With r2SCAN, we obtain for InAs (space group F-43m, no. 216) (under a constant hydrostatic tension of 2 GPa, in shear on (111) along [11-2], other stresses relaxed, stress and strain counted from the hydrostatic state) a volume change (at 21% shear strain) of -1.2 %, a volume change (at 24.5% shear strain) of -1.7 %, a volume change (at 28% shear strain) of -2.3 %, a volume change (at 31.5% shear strain) of -3.0 %, a volume change (at 35% shear strain) of -3.7 % and a volume change (at 38.5% shear strain) of -4.7 %.
With r2SCAN, we obtain for Ru (space group Fm-3m, no. 225) (under a constant hydrostatic tension of 2 GPa, in shear on (111) along [11-2], other stresses relaxed, stress and strain counted from the hydrostatic state) (remark: past the first instability in r2SCAN) a volume change (at 10.5% shear strain) of 0.4 %, a volume change (at 14% shear strain) of 0.8 %, a volume change (at 17.5% shear strain) of 1.2 %, a volume change (at 21% shear strain) of 1.6 % and a volume change (at 24.5% shear strain) of 2.1 %.
With r2SCAN, we obtain for NbN (space group Fm-3m, no. 225) (in shear on (110) along [001], other stresses relaxed) (remark: in r2SCAN the structure is unstable, or nearly so, even before it's strained) a volume change (at 35% shear strain) of -0.2 %, a volume change (at 38.5% shear strain) of -0.2 %, a volume change (at 42% shear strain) of -0.1 %, a volume change (at 45.5% shear strain) of 0.3 %, a volume change (at 47.2% shear strain) of 0.5 % and a volume change (at 48.1% shear strain) of 0.8 %.
Calculations on SiC (space group F-43m, no. 216) (under a constant hydrostatic tension of 2 GPa, in tension along [100], other stresses relaxed, stress and strain counted from the hydrostatic state) with r2SCAN yield a volume change (at 30% tensile strain) of 26.8 %, a volume change (at 32.5% tensile strain) of 30.1 %, a volume change (at 35% tensile strain) of 32.9 %, a volume change (at 37.5% tensile strain) of 35.8 % and a volume change (at 40% tensile strain) of 38.2 %.